Simulation summary

formula	case	theory	remark	result
thermal Co ALD on Co(0001) using Co(Me-amd)2 followed by Al(CH3)3	doses: 10 Pa for 2 s then 100 Pa for 10 s, with 5 s purges, Me-amd: N,N'-dimethylacetamidinate	a mean-field microkinetic model on RPBE//rev-vdW-DF2 (worse than guessing on published processes)	this model missed its lab check; the model has no sink for the precursor's carbon, so any that stays limits growth; saturation is unsure, as dense layers rebuild the surface; no growth of Co, with solid C favoured; that may be false, as this functional puts deposition too far uphill; the co-reactant alone keeps depositing its own metal	net growth per cycle (GPC) of Co at 300 °C 0.00 atoms/nm²
thermal ALD of CoSi2 on Si-terminated CoSi2(111) from Co(iPr-amd)2, then Si2H6	doses: 10 Pa for 2 s then 100 Pa for 10 s, with 5 s purges, iPr-amd: N,N'-diisopropylacetamidinate	a mean-field microkinetic model on optB88-vdW//rev-vdW-DF2 (worse than guessing on published processes)	this model missed its lab check; growth from the precursor alone may be false; the precursor already loosens a ligand as it lands; the model has no sink for the precursor's carbon, so any that stays limits growth; saturation is unsure, as dense layers rebuild the surface; unlimited, CVD-like growth from an endless supply of gas, with solid Si3N4 favoured; the cycles swing, perhaps falsely, and their mean is taken	net growth per cycle (GPC) of Co at 300 °C 0.92 atoms/nm²; net growth per cycle (GPC) of Si at 300 °C 1.8 atoms/nm²